crystal  space group  system  functional  strain averaged over the two transverse directions [%]
TaWN₂  P3m1  [0001] axis strained uniaxially by +2%  r2SCAN  -0.968